Simulation summary

With r2SCAN, we obtain for monoclinic Cu3In (space group C2/m) (NM calculation) a formation energy from the elements of -0.01 eV per atom.

Calculations on monoclinic MnSnVO6 (space group P2/c) with r2SCAN+U yield a theoretical density of 5.58 g/cc and an energy above the convex hull of competing phases of 33 meV per atom.

With r2SCAN, we obtain for monoclinic SrScRhS4 (space group P21/m) a V/N of 22.6 Å^3/atom.

With PBEsol+DMFT at 600 K with a fixed double counting, paramagnetic, we obtain for monoclinic FePtSi2 (space group P21/c) (double counting: fixed, bands: pbesol, kelvin: 600) a calculated paramagnetic-phase band gap from dynamical mean-field theory of 0.0 eV, a m*/m_band (DMFT) of 1.80, a γ per formula unit (DMFT) of 15.5 mJ/(mol K²), a DMFT long-time local moment along one axis in the paramagnetic state, maximum over sites of 0.50 μB and a largest single-axis instantaneous local moment from dynamical mean-field theory of 1.70 μB.

Calculations on monoclinic Cu4MgO3 (space group C2/c) with r2SCAN yield a V/N of 12.1 Å^3/atom.

Calculations on monoclinic Co3Ni3Cu (space group P2/m) with r2SCAN yield a formation energy from the elements of 0.00 eV per atom.

Calculations on Zn2InN (space group P3) with r2SCAN yield a V/N of 15.2 Å^3/atom.

Calculations on trigonal Hf3V6MnAl2 (space group P3m1) with r2SCAN yield a formation energy from the elements of -0.10 eV per atom.